DFT results

layered Al-doped Pca2₁ HfO2, Al on 12.5% of cation sites filling adjacent cation planes ⊥ b in turn, with compensating vacancies on 3.12% of O sites, zero stress, Hf28Al4O62 supercell, single domain, axis 1 ∥ long axis, axis 3 ∥ P (fluorite reference) by DFT-PBEsol (remark: not checked against measurements) => stiffness coefficient C44 86 GPa, stiffness coefficient C55 70 GPa, stiffness coefficient C66 108 GPa
bare monoclinic HfO2(-111), ligand transfer O* + Hacac → O-H* + acac*, which hands acac to a top Hf atom (originally bonded to 6 O), 1.31 nm² cell by r2SCAN+rVV10 (remark: not checked against measurements) => adsorption energy before reaction (negative if bound) -1.78 eV, reaction energy from the separated reactants to the product -2.63 eV, reaction energy (from the separated reactants to the product, in the surface's lowest form found) -2.87 eV
two-atom system of uncharged Tc and Sb in free space, sign convention: + for a positive Sb end, state: lowest found by scalar-relativistic r2SCAN => electric dipole moment μ(r = 0.8 Å) 1.78 D, electric dipole moment μ(r = 0.9 Å) 1.85 D, electric dipole moment μ(r = 1 Å) 0.49 D, electric dipole moment μ(r = 1.1 Å) 0.55 D, electric dipole moment μ(r = 1.2 Å) 0.39 D, electric dipole moment μ(r = 1.3 Å) 0.74 D
a single Mo adatom on Co(0001) with Si in a quarter of its top layer by RPBE (remark: the added element's arrangement is assumed) => nearest-neighbour distance to Co at the saddle point for the most facile hop 2.18 Å, Δz from the clean surface's topmost atom, at the saddle point of the hop with the lowest activation energy 1.61 Å, Bader partial charge at the lowest-barrier hop's transition state 0.40 e, abs(ms) of the adatom from Hirshfeld partitioning, saddle point of the lowest-barrier hop 0.69 μB
β-Si3N4 [P63/m], vacancy of N next to a vacancy of Si, on the N site with 3 Si neighbours at a mean 1.74 Å, net spin 1 μB at charge 0 and 0 μB at charge -1, in a metastable form at charge 0 by HISS (remark: this method missed its lab check) => charge-state transition level (0/1-) referenced to the VBM 1.74 eV, charge-state transition level (0/1-) under the CBM 4.89 eV
*RhCl(CO)2 + *AlI2 → *Rh(CO)2 + *AlClI2 on the mixed Al/Rh-terminated RhAl(110) surface by rev-vdW-DF2 (remark: this method puts whole depositions too far uphill; a pose with a barely broken bond is lower) => surface reaction energy ΔE, each adsorbate in its own cell -0.78 eV
an O vacancy near the interface of HfO2/SiO2 on Si(001), 2.1 Å into the amorphous SiO2 from interface 2, the first interface of SiO2 with HfO2, at a site bonded to 2 Si by DFT (r2SCAN) (remark: one site in one model; one charge is only metastable; includes a wider rearrangement of the stack; the same calculation in HSE06 missed its lab check) => energy of the +2/0 charge transition level above the valence-band maximum of silicon -0.49 eV
c-In2O3, F_O–C_O center, charge-state-specific ground-state geometry by DD-r2SCAN (remark: the pair may not be bound; not checked against measurements) => lowest principal value of the elastic dipole tensor for q = +3, EF = E_VBM (positive = expansive) 9.3 eV, middle principal elastic dipole moment at charge +3, Fermi level at VBM (sign convention: positive expands the crystal) 19.8 eV, P_max(q = +3, EF = E_VBM), largest eigenvalue of the elastic dipole tensor (positive = expansion) 22.6 eV
SiH3Cl adsorbed on Si(111), with one H on each top Si atom, coverage 0.87 per nm², intact by RPBE-D3//r2SCAN+rVV10 (remark: not checked against measurements) => adsorption energy E_ads (negative = exothermic) -0.21 eV
aqueous acid attack by H3O⁺ on cluster-modeled ZrO2 (Zr(OH)3-OZr(OH)3) with hydrolytic Zr-O bond rupture, hydrolysis reaction, 3 additional explicit waters, etchant concentration 1 mol/L by ωB97M-V/SMD//B3LYP-D4 (remark: this method missed its lab check; the metal has fewer neighbors than in many solids, so may react far more easily than its film; the metal may hold too few waters; ωB97M-V's barriers on metals are below measured ones; forms with a further bridge, which can be much lower, were left out) => gas-phase electronic contribution to the activation free energy at 25 °C 91.2 kJ mol⁻¹, continuum solvation contribution to the Gibbs energy of activation at 25 °C -39.8 kJ mol⁻¹, ΔZPE‡ at 25 °C 2.7 kJ mol⁻¹, thermal contribution to the activation enthalpy (excluding zero-point energy) at 25 °C -4.4 kJ mol⁻¹, contribution of the entropy of activation to ΔG‡ at 25 °C (−TΔS‡) 8.4 kJ mol⁻¹
clean (0001) face of Al2O3 in the alpha phase, surface Al atom (bonded to 3 O, and to S of the adsorbate; 0.3 Å above the adsorbate-free surface's top heavy atom) beside intact adsorbed H2S, surface coverage 0.73 nm⁻² by r2SCAN+rVV10 (remark: at best metastable, as a reacted form is lower) => shortest Al–O bond length 1.71 Å, longest Al–O bond length 1.72 Å, bond length between surface Al and adsorbate S 2.43 Å
CoBe12 [I4/mmm], crystal structure from r2SCAN by HSE06 + Boltzmann transport with a constant relaxation time (remark: the same calculation in r2SCAN missed its lab check on Hall coefficients for a constant mean free path) => 295 K ordinary Hall coeff. (low field, B along a, − for electrons, + for holes) 7.95 ×10⁻¹⁰ m³/C, RH (ordinary, B → 0, B ∥ c, T = 295 K, negative if electron-like) -0.564 ×10⁻¹⁰ m³/C, orientation-averaged normal Hall coefficient at 295 K (low field, negative for n-type conduction) 5.11 ×10⁻¹⁰ m³/C
gas-phase reaction TaF4(NHtBu) → TaF4(NH2) + Me2C=CH2 by transition-state theory on PBE0-D3(BJ) (remark: not checked against measurements) => log10 k_uni (s⁻¹) in the high-pressure limit at 200 °C -10.8, log10 k_uni (s⁻¹) in the high-pressure limit at 300 °C -6.3, log10 k_uni (s⁻¹) in the high-pressure limit at 400 °C -3.2
TS of the protolysis NbCl5(g) + H2O2(g) → Nb(OOH)Cl4(g) + HCl(g), on the singlet potential energy surface by ωB97X-D3(BJ) => magnitude of the imaginary vibrational frequency 679 cm⁻¹, sum of Hirshfeld atomic charges Σq over the fragment from reactant 1 0.05 e
α-quartz SiO2 [P3_221], F_O center, net magnetization 1 μB (q = 0), 0 μB (q = -1), metastable geometry for q = -1 by DD-r2SCAN (remark: one charge is never the lowest (negative U); such values missed their lab check) => Eem for electron capture at q = 0 (vertical, if radiative) 0.88 eV, vertical photoionisation energy for electron release from charge state -1 4.26 eV, vertical emission energy for radiative hole capture at charge state -1 6.32 eV, E_abs for hole photoemission to the valence band from q = 0 (vertical) 9.70 eV
rutile TiO2, v_Ti center, q = -4 by DFT (r2SCAN) (remark: such values missed their lab check, which had only other elements) => initial-state chemical shift of the Ti 2p binding energy with respect to the defect-free host, averaged over 2 atoms located 2.8 Å from the center of the defect -0.59 eV, initial-state chemical shift of the Ti 2p binding energy with respect to the defect-free host, averaged over 8 atoms located 3.5 Å from the center of the defect -0.31 eV
gaseous BH(AsH3), name: (arsine)hydridoboron by PBE0-D3(BJ)//ωB97X-D3(BJ) (remark: not checked against measurements) => vertical detachment energy of the rearranged negative ion 0.89 eV
reaction Ni(acac)2(g) + Si2H6(g) → NiSi2(s) + 2 CH3C(O)CHCCH2(g) + 2 H2(g) + 2 H2O(g), acac: acetylacetonate by CCSD(T) with measured sublimation enthalpies and rev-vdW-DF2's formation energy of the solid => reaction enthalpy ΔH at T = 298 K 1.45 eV
gaseous Co(acac)2, name: bis(acetylacetonato)cobalt by ωB97M-V//ωB97X-D3(BJ) => E_elec(S = 1/2) − E_elec(S = 3/2) 0.43 eV
the gas-phase dissociative ionization e⁻ + Si(tBu)Cl2 → SiCl2⁺ + tBu + 2 e⁻ by ωB97M-V//ωB97X-D3(BJ) (remark: not checked against measurements) => thermodynamic threshold energy at 0 K 11.17 eV
gas-phase dissociation Ga(CH2SiMe3)Cl2 → Ga(CH2SiMe3)Cl + Cl by r2SCAN-D4//ωB97X-D3(BJ) (remark: not checked against measurements) => BDE at 0 K 4.33 eV
gaseous ZnEt(tBu)⁻, doublet, anion of: (tert-butyl)(ethyl)zinc by ωB97X-D3(BJ) (remark: the ion is at best metastable) => Hirshfeld charge of the zinc atom 0.04 e, net Hirshfeld charge on the Et ligand -0.49 e, Hirshfeld charge q(tBu) -0.55 e, Hirshfeld ρs(Zn) 0.63, ethyl group Hirshfeld spin population 0.18, Hirshfeld spin population on the tert-butyl ligand 0.19
tetragonal (P42/nmc) ZrO2:Ga,F with Ga at a cation-site fraction of 6.25% and F at an anion-site fraction of 3.12%, σ = 0, single SQS configuration, Zr30Ga2O62F2 by hybrid DFT (HSE06) (remark: the same calculation in r2SCAN+rVV10 missed its lab check; the tetragonal cell is distorted, and is tetragonal only on average) => average clamped static dielectric constant 36.0, smallest eigenvalue of the static εr tensor at zero strain change 17.3, intermediate principal static κ at fixed strain 25.2, largest principal static dielectric constant at fixed strain 65.5
InGaZnO4 in the amorphous phase, In atom (bonded to 6 O; 3.66 Å from the defect) at an O vacancy holding one H (charge -1; as H on metal; the missing O was bonded to 1 In, 2 Ga and 1 Zn; nearest metals Ga at 1.8 Å, Ga at 2.1 Å, In at 2.3 Å, Zn at 2.4 Å and In at 3.7 Å) by DFT (r2SCAN) (remark: not checked against measurements; a learned potential made the glass; metals trap two of the electrons, and in HSE06 such forms are almost never as stable as charge +1; without the cell's charged background, about 0.2 eV higher per unit of positive charge; with the core hole its sign may differ) => initial-state ΔBE(In 1s) vs. the In mean in the defect-free film -0.22 eV, initial-state chemical shift of the In 1s XPS binding energy from the same atom's defect-free value -0.11 eV
HfZrO4 [P21], Ta on Hf's site, an ordered alloy, with the pure elements as reservoirs by rev-vdW-DF2 with HSE06 band edges (remark: not checked against measurements) => defect formation enthalpy with the Fermi energy at midgap 1.64 eV, thermodynamically stable charge state at EF = E_VBM + Eg/2 1 e
clean (110) surface of tungsten, reaction Ru(EtCp)2 → C14H17Ru* + H* (by C-H scission; Ru(EtCp)2 = bis(ethylcyclopentadienyl)ruthenium) at a full inhibitor layer of (dimethylamino)trimethylsilane (bound by SiMe3(NMe2) → SiC5H14N* + ½ H2; 2.0 per nm²), less one molecule per cell,, A = 1.48 nm², P = 10 Pa by transition-state theory on rev-vdW-DF2//r2SCAN+rVV10 (remark: not checked against measurements; other bonds change too; with estimated vibrations) => log10 of the net turnover frequency in s⁻¹ at 150 °C, neglecting competing reactions 4.2, log10 of the net turnover frequency in s⁻¹ at 250 °C, neglecting competing reactions 4.1, log10 of the net turnover frequency in s⁻¹ at 350 °C, neglecting competing reactions 4.1
ZnO:Mo (P6_3mc, N_Mo = 8.8×10²⁰ cm⁻³, substitutional on 2.08% of the Zn sublattice), periodic neutral impurities, r2SCAN lattice of the undoped host, spin-orbit coupling neglected by TASK on r2SCAN geometries (remark: not checked against measurements) => mean energy of the lowest minority-spin Mo d level in the conduction band (above the valence band edge) 3.98 eV, bottom of the lowest minority-spin Mo d level in the conduction band (above the valence band edge) 3.92 eV, top of the lowest minority-spin Mo d level in the conduction band (above the valence band edge) 4.08 eV, filling of the lowest minority-spin Mo d level in the conduction band 0.0 %, share on Mo of the lowest minority-spin Mo d level in the conduction band 73 %
gas-phase dissociative electron attachment e⁻ + Ir(thd)(CO) → Ir(CO)⁻ + thd, thd: 2,2,6,6-tetramethyl-3,5-heptanedionato by PBE0-D3(BJ)//ωB97X-D3(BJ) (remark: not checked against measurements) => thermodynamic threshold energy at 0 K 2.52 eV
the aqueous cleavage of the Si-N bond of Si(SiH3)(NH2)2-NHSiH3 (a cluster model of silicon-rich nitride) by HF, 3 further explicit waters, etchant at 1 mol/L, an alternative to the lowest path found, associative path by ωB97M-V/SMD//B3LYP-D4 (remark: this method missed its lab check; ωB97M-V's Si-N barriers are far below those from measured etch rates) => maximum Gibbs energy rise from the reactants or any minimum to a later transition state at 25 °C 74.5 kJ mol⁻¹
two-atom system of uncharged Ca and Xe in free space, energy: CM frame, scattering: classical, potential: repulsive part, state: lowest found by scalar-relativistic CCSD(T) (remark: not checked against measurements) => diffusion cross section at 100 eV 5.36 Å², diffusion cross section at 300 eV 3.07 Å², diffusion cross section at 1000 eV 1.49 Å², diffusion cross section at 3000 eV 0.736 Å²
H at a Σ = 7 (0001) twist boundary in hcp Ru, A = 1.33 nm² per solute by DFT (r2SCAN) (remark: only its sign was checked against measurements) => Rice-Wang change in work of separation per solute atom, solute at its most stable site on either fracture surface (negative if embrittling) -0.74 eV, change in ideal work of separation per area, solute in its most stable free-surface site on either side -0.09 J m-2
MoC [P-6m2], Al migration by the vacancy mechanism, on Mo's site, paired with a vacancy of Mo by PBEsol on r2SCAN geometries (remark: not checked against measurements) => vacancy–solute binding energy, positive for attraction 0.42 eV